{"compound": "indium gallium oxide (amorphous, 2 In per 1 Ga)", "system": "O atom (bonded to 3 In and 1 Ga; 3.35 Å from the defect) at interstitial H (charge -1; as a hydroxyl; nearest metals In at 2.1 Å, In at 2.4 Å, In at 2.4 Å, In at 2.7 Å and In at 2.8 Å)", "method": "r²SCAN", "remark": "not checked against measurements; a learned potential made the glass; the structure isn't a minimum in HSE06; it may ionize in a larger cell; metals trap two of the electrons, and in HSE06 such forms are almost never as stable as charge +1; without the cell's charged background, about 0.2 eV higher per unit of positive charge; with the core hole its sign may differ", "initial-state O 1s binding-energy shift (relative to its element's mean in the defect-free film) [eV]": 0.45, "initial-state O 1s binding-energy shift (relative to the same atom without the defect) [eV]": -0.09}
{"compound": "gallium zinc oxide (amorphous, 5 Ga per 1 Zn)", "system": "O atom (bonded to 2 Ga and 1 Zn; 3.70 Å from the defect) at an O vacancy holding one H (charge +1; as H on metal; the missing O was bonded to 3 Ga; nearest metals Ga at 1.8 Å, Ga at 2.3 Å, Ga at 3.1 Å, Zn at 3.1 Å and Ga at 3.5 Å)", "method": "r²SCAN", "remark": "not checked against measurements; a learned potential made the glass; without the cell's charged background, about 0.2 eV higher per unit of positive charge; with the core hole its sign may differ", "initial-state O 1s binding-energy shift (relative to its element's mean in the defect-free film) [eV]": 0.36, "initial-state O 1s binding-energy shift (relative to the same atom without the defect) [eV]": 0.45}
{"compound": "a-InGaZnO (In:Ga:Zn = 1:2:1)", "system": "O atom (bonded to 4 In; 2.79 Å from the defect) at an O vacancy holding one H (charge +1; as H on metal; the missing O was bonded to 2 In, 1 Ga and 1 Zn; nearest metals Zn at 2.0 Å, In at 2.2 Å, In at 2.3 Å, Ga at 2.5 Å and In at 3.3 Å)", "method": "r²SCAN", "remark": "not checked against measurements; a learned potential made the glass; without the cell's charged background, about 0.2 eV higher per unit of positive charge; with the core hole its sign may differ", "initial-state O 1s binding-energy shift (relative to its element's mean in the defect-free film) [eV]": 0.42, "initial-state O 1s binding-energy shift (relative to the same atom without the defect) [eV]": 0.40}
{"compound": "amorphous In-Ga oxide (In:Ga = 1:1)", "system": "O atom (bonded to 3 In and 1 Ga; 3.17 Å from the defect) at interstitial H (charge -1; as H on metal; nearest metals In at 1.8 Å, In at 2.1 Å, Ga at 2.7 Å, In at 3.2 Å and Ga at 3.4 Å)", "method": "r²SCAN", "remark": "not checked against measurements; a learned potential made the glass; usually not the lowest form at this charge; includes a lasting rearrangement of the glass; without the cell's charged background, about 0.2 eV higher per unit of positive charge; with the core hole its sign may differ", "initial-state O 1s binding-energy shift (relative to its element's mean in the defect-free film) [eV]": -0.21, "initial-state O 1s binding-energy shift (relative to the same atom without the defect) [eV]": 0.17}
{"compound": "amorphous In₂O₃ (a-In₂O₃)", "system": "O atom (bonded to 4 In; to 3 In without the defect; 3.50 Å from the defect) at interstitial H (charge -1; as a hydroxyl; nearest metals In at 2.5 Å, In at 2.7 Å, In at 2.8 Å, In at 2.9 Å and In at 2.9 Å)", "method": "r²SCAN", "remark": "not checked against measurements; a learned potential made the glass; it may ionize in a larger cell; metals trap two of the electrons, and in HSE06 such forms are almost never as stable as charge +1; includes a lasting rearrangement of the glass; without the cell's charged background, about 0.2 eV higher per unit of positive charge; with the core hole its sign may differ", "initial-state O 1s binding-energy shift (relative to its element's mean in the defect-free film) [eV]": -0.03, "initial-state O 1s binding-energy shift (relative to the same atom without the defect) [eV]": -0.07}
{"compound": "indium gallium oxide (amorphous, 3 In per 1 Ga)", "system": "O atom (bonded to 2 In and 1 Ga; to 3 In and 1 Ga without the defect; 2.76 Å from the defect) at an O vacancy (charge +2; the missing O was bonded to 2 In and 1 Ga; nearest metals Ga at 2.0 Å, In at 2.5 Å, In at 3.0 Å, In at 3.2 Å and Ga at 3.4 Å)", "method": "r²SCAN", "remark": "not checked against measurements; a learned potential made the glass; includes a lasting rearrangement of the glass; without the cell's charged background, about 0.2 eV higher per unit of positive charge; with the core hole its sign may differ", "initial-state O 1s binding-energy shift (relative to its element's mean in the defect-free film) [eV]": -0.21, "initial-state O 1s binding-energy shift (relative to the same atom without the defect) [eV]": -0.19}
{"compound": "amorphous In-Ga-Zn oxide (In:Ga:Zn = 3:1:1)", "system": "O atom (bonded to 3 In; 2.52 Å from the defect) at an O vacancy with one H 2.8 Å away (charge -1; as H on metal; the missing O was bonded to 3 In and 1 Ga; the metals nearest to the vacant site are Ga at 1.4 Å, In at 2.0 Å, In at 2.5 Å, In at 3.6 Å and Ga at 3.9 Å)", "method": "r²SCAN", "remark": "not checked against measurements; a learned potential made the glass; metals trap two of the electrons, and in HSE06 such forms are almost never as stable as charge +1; without the cell's charged background, about 0.2 eV higher per unit of positive charge; with the core hole its sign may differ", "initial-state O 1s binding-energy shift (relative to its element's mean in the defect-free film) [eV]": -0.12, "initial-state O 1s binding-energy shift (relative to the same atom without the defect) [eV]": 0.36}
{"compound": "gallium zinc oxide (amorphous, 2 Ga per 1 Zn)", "system": "O atom (bonded to 3 Ga; 2.93 Å from the defect) at an O vacancy (charge 0; the missing O was bonded to 3 Ga; nearest metals Ga at 1.4 Å, Ga at 1.5 Å, Ga at 2.8 Å, Ga at 3.4 Å and Ga at 3.6 Å)", "method": "r²SCAN", "remark": "not checked against measurements; a learned potential made the glass; includes a lasting rearrangement of the glass; with the core hole its sign may differ", "initial-state O 1s binding-energy shift (relative to its element's mean in the defect-free film) [eV]": -0.29, "initial-state O 1s binding-energy shift (relative to the same atom without the defect) [eV]": -0.28}
{"compound": "a-InGaZnO (In:Ga:Zn = 10:1:1)", "system": "O atom (bonded to 3 In; 3.10 Å from the defect) at interstitial H (charge +1; as a hydroxyl; nearest metals In at 2.8 Å, Zn at 2.8 Å, In at 2.9 Å, Ga at 3.4 Å and In at 3.7 Å)", "method": "r²SCAN", "remark": "not checked against measurements; a learned potential made the glass; includes a lasting rearrangement of the glass; without the cell's charged background, about 0.2 eV higher per unit of positive charge; with the core hole its sign may differ", "initial-state O 1s binding-energy shift (relative to its element's mean in the defect-free film) [eV]": -0.33, "initial-state O 1s binding-energy shift (relative to the same atom without the defect) [eV]": 0.09}
{"compound": "a-InGaZnO₄ (cooling rate 3 K/ps)", "system": "O atom (bonded to 1 In, 1 Ga and 1 Zn; to 1 In, 2 Ga and 1 Zn without the defect; 2.69 Å from the defect) at an O vacancy holding one H (charge -1; as H on metal; the missing O was bonded to 3 Ga; nearest metals Ga at 1.7 Å, Ga at 2.0 Å, Ga at 2.2 Å, Ga at 3.0 Å and Zn at 3.3 Å)", "method": "r²SCAN", "remark": "not checked against measurements; a learned potential made the glass; metals trap two of the electrons, and in HSE06 such forms are almost never as stable as charge +1; without the cell's charged background, about 0.2 eV higher per unit of positive charge; with the core hole its sign may differ", "initial-state O 1s binding-energy shift (relative to its element's mean in the defect-free film) [eV]": -0.41, "initial-state O 1s binding-energy shift (relative to the same atom without the defect) [eV]": -0.34}
{"compound": "gallium zinc oxide (amorphous, 1 Ga per 2 Zn)", "system": "O atom (bonded to 1 Ga and 3 Zn; 1.85 Å from the defect) at interstitial H (charge +1; as a hydroxyl; nearest metals Ga at 2.4 Å, Zn at 2.5 Å, Zn at 2.5 Å, Zn at 2.7 Å and Zn at 2.7 Å)", "method": "r²SCAN", "remark": "not checked against measurements; a learned potential made the glass; includes a lasting rearrangement of the glass; without the cell's charged background, about 0.2 eV higher per unit of positive charge; with the core hole its sign may differ", "initial-state O 1s binding-energy shift (relative to its element's mean in the defect-free film) [eV]": 0.57, "initial-state O 1s binding-energy shift (relative to the same atom without the defect) [eV]": 0.17}
{"compound": "amorphous In-Ga-Zn oxide (In:Ga:Zn = 1:3:6)", "system": "O atom (bonded to 2 Ga and 1 Zn; 2.92 Å from the defect) at an O vacancy (charge 0; the missing O was bonded to 1 Ga and 3 Zn; nearest metals Zn at 1.5 Å, Ga at 2.2 Å, Zn at 2.4 Å, Zn at 2.6 Å and Ga at 3.1 Å)", "method": "r²SCAN", "remark": "not checked against measurements; a learned potential made the glass; it may ionize in a larger cell; with the core hole its sign may differ", "initial-state O 1s binding-energy shift (relative to its element's mean in the defect-free film) [eV]": 0.35, "initial-state O 1s binding-energy shift (relative to the same atom without the defect) [eV]": -0.19}